formula & symmetry & functional & result \\
\hline
monoclinic CsBeVTe$_{3}$ & P2$_{1}$/m, no. 11 & r2SCAN+rVV10 & m$_{h}$* along [101] 0.18 m0; b-axis hole effective mass 0.97 m0; effective mass of holes in a direction inclined at 2° to [10$\bar{1}$] 7.0 m0 \\
uzonite (tetraarsenic pentasulfide) & - & r2SCAN+rVV10 & b-axis hole effective mass 0.94 m0; hole effective mass at 11° from the c* axis 1.3 m0; hole eff. mass (11° from a) 5.2 m0 \\
monoclinic BaGa$_{2}$Si$_{2}$O$_{8}$ & C2/c, no. 15 & r2SCAN & hole mass 20° off the c-axis 19 m0 \\
monoclinic As$_{2}$TeSe$_{2}$ & C2/m, no. 12 & r2SCAN+rVV10 & hole effective mass at 7° from the c* axis 0.32 m0; b-axis hole effective mass 0.62 m0; hole eff. mass (7° from a) 0.97 m0 \\